First-principles data

Crystal	System	Theory	Remark	Transition-state energy (relative to the free gas and the empty glass) [eV]
densified a-SiO$_2$	reaction Si-O + HCl → Si-Cl + H-O of one molecule with one Si-O bond, lowest identified by screening such bonds	r²SCAN on r²SCAN+rVV10 geometries	barely checked against measurements; the glass is a bond-switching model; probably about 0.2 eV too low, to judge by coupled cluster on molecules; a higher saddle may lie on the way	0.94